rhombohedral TaBiBa₂O₆, point defect Pd(Bi), 1 in 4 / DFT (PBEsol) (remark: doubtful) / substitution energy: 2.49 eV
Ca₁₁Sr (No. 123), point defect v(Ca)⁰ (site 3 of 5), 24-atom cell / r2SCAN meta-GGA / mean outward shift of the defect site's first shell of neighbours: -0.016 Å / largest shift of a host atom: 0.050 Å
CuAgHfP2 (Cm) / r2SCAN meta-GGA / theoretical band gap: 0.00 eV
(1 0 0) ZnP₂ surface (No. 33), 13.8 Å film / HSE06 hybrid DFT / surface energy: 0.53 J/m2
MoHf₂Si₂ (No. 127) / optB88-vdW / density of states within about 0.2 eV of the Fermi level: 0.334 states/eV per atom
Ni₂CaP₂O₈ (No. 148), point defect Na(Ca), 1 in 4 / r2SCAN meta-GGA / net spin moment of the cell: 0.997 μB / largest spin moment on one atom: 1.773 μB
(0 1 0) Zn₃CdS₂Se₂ surface (No. 8), 5.9 Å film / SOGGA / electron affinity: 3.81 eV
CdHgZn2Se4 (Pm) / DFT (PBEsol) (remark: doubtful: the gap is so narrow that the bands may be inverted) / electron effective mass: 0.03 m_e
PdScP (No. 62) / r2SCAN meta-GGA / volume: 15.8 Å³/atom
Ru₂MoTi₃ (No. 123), point defect Au(Ru), 1 in 8 / MS0 / density of states within about 0.4 eV of the Fermi level: 0.636 states/eV per atom
(0 1 0) Sc₄AsTe₄ surface (No. 12), 6.0 Å film / r2SCAN meta-GGA / mean distance to the nearest neighbour: 2.740 Å / distance between the film's outermost nuclei: 4.717 Å / shortest distance between two atoms: 2.613 Å
In₃Au₂PtY₃ (No. 157), point defect Y(In)⁰, 27-atom cell / HISS / density of states within about 0.4 eV of the Fermi level: 0.397 states/eV per atom